Simulation summary

rhombohedral calcium hafnium sulfide (CaHf4S8) (R-3m) by DFT-LDA → density of states N(E) averaged over approximately E_F ± 0.4 eV 0.308 states/eV per atom
trigonal tantalum niobium carbide (TaNb5C6) (P-3m1) by r2SCAN+SOC → density of states N(E) averaged over approximately E_F ± 0.4 eV 0.336 states/eV per atom
Chevrel-phase Mo6BiSe8, Ti_Mo defect, substituted fraction x = 1/12 by DFT (r2SCAN) (remark: doubtful: the cells may differ in a second way, such as a distortion that only some of them made, so their differences needn't come from the stated change) → density of states N(E) averaged over approximately E_F ± 0.4 eV 0.319 states/eV per atom
trigonal V4Au2CN (P-3m1), Si_C defect, substituted fraction x = 1/4 by DFT (r2SCAN) → density of states N(E) averaged over approximately E_F ± 0.4 eV 0.725 states/eV per atom
Nb3Ir (Pm-3n), Sb substituting for Ir, 25% Sb by HISS → density of states N(E) averaged over approximately E_F ± 0.4 eV 0.672 states/eV per atom
cubic yttrium gallium oxide (Y6Ga2O) (Fm-3m) by hybrid DFT (HSE06) → density of states N(E) averaged over approximately E_F ± 0.4 eV 0.737 states/eV per atom
tetragonal intermetallic Mg2Rh2Al (P4/mbm), neutral V_Mg defect, 40 atoms per supercell by DFT (PBEsol) → density of states N(E) averaged over approximately E_F ± 0.4 eV 0.236 states/eV per atom
trigonal In3N2As (P3m1), S_N defect (site 1 of 2), substituted fraction x = 1/8 by r2SCAN+D3(BJ)-ATM → density of states N(E) averaged over approximately E_F ± 0.4 eV 0.135 states/eV per atom